crystal	space group	system	theory	remark	result
orthorhombic iridium monosilicide (IrSi)	Pnma	Pt solute, chemical-potential range limited by precipitation of the pure elements or by vacancies forming spontaneously, without other compounds as competing phases	optB86b-vdW on r2SCAN geometries	the same calculation in r2SCAN missed its lab check; this route is in doubt	equilibrium activation energy Q for diffusion via Ir vacancies in the Ir-rich limit, measured from its lowest-energy site 4.42 eV; Ir-rich equilibrium activation enthalpy of diffusion via V_Si, with its most stable site as the zero of energy 4.32 eV; Si-rich equilibrium activation enthalpy of diffusion via V_Ir, with its most stable site as the zero of energy 3.12 eV; equilibrium activation energy Q for diffusion via Si vacancies in the Si-rich limit, measured from its lowest-energy site 8.21 eV
IrO2	P42/mnm	dissolved Y, rich limits set by the pure elements or spontaneous vacancies, ignoring other compounds	PBEsol on r2SCAN geometries	the same calculation in r2SCAN missed its lab check; this route is in doubt	equilibrium activation energy Q for diffusion via Ir vacancies in the Ir-rich limit, measured from its lowest-energy site 7.23 eV; O-rich equilibrium activation enthalpy of diffusion via V_Ir, with its most stable site as the zero of energy 4.58 eV